ordered Hg0.2Cd0.8S in R3m, #160 by HSE06 with spin–orbit coupling -> undoped electrical conductivity over relaxation time along the c axis at 900 K 0.00033 ×10¹⁸ per Ω m s
SrZnSb2 in Pnma, #62 by r2SCAN with spin–orbit coupling (remark: The undoped crystal's own electrons and holes change the coefficient by 10 μV/K or more up to 10²⁰ per cm³ at 300 K, up to 10²⁰ at 600 K and up to 10²¹ at 900 K, and the second set's often at heavier doping and lower temperature too. Those values, of which some even have their sign reversed, hang on the overlap, and on giving electrons and holes the same relaxation time. r2SCAN can close a real gap) -> relaxation-time-normalized electrical conductivity of the undoped crystal parallel to the a axis at 300 K 6.6 ×10¹⁸ per Ω m s, relaxation-time-normalized electrical conductivity of the undoped crystal parallel to the a axis at 600 K 8.9 ×10¹⁸ per Ω m s, relaxation-time-normalized electrical conductivity of the undoped crystal parallel to the a axis at 900 K 10 ×10¹⁸ per Ω m s, σ_b/τ (undoped, 300 K) 8.6 ×10¹⁸ per Ω m s, σ_b/τ (undoped, 600 K) 20 ×10¹⁸ per Ω m s, σ_b/τ (undoped, 900 K) 41 ×10¹⁸ per Ω m s